First-principles data

CuHS [Pca21]
functional: r²SCAN+D4
volume: 15 Å³ per atom

rhombohedral lanthanum aluminium oxide [R-3c]
functional: DFT-HSE06
computed least direct gap: 5.34 eV
experiment: band gap = 5.6 eV (perovskite)